Simulation summary

Within r²SCAN+rVV10, nickel metasilicate in C2/c, no. 15 is found to have a volume of 10.5 Å³ per atom.